| Compound | System | Method | Partial charge on Ba from IAO population analysis [e] | IAO atomic charge of the fluorine ligand [e] | Average intrinsic atomic orbital (IAO) charge per coordinated water molecule [e] | Intrinsic atomic orbital (IAO) charge of the hydroxo ligand [e] | Intrinsic atomic orbital (IAO) charge of the most positive hydrogen [e] |
|---|---|---|---|---|---|---|---|
| water-solvated [BaF(OH)(H<sub>2</sub>O)<sub>4</sub>] complex | roughly pentagonal pyramidal, singlet | ωB97M-V/SMD//B3LYP-D4 with no outer waters | 1.88 | -0.97 | -0.05 | -0.72 | 0.426 |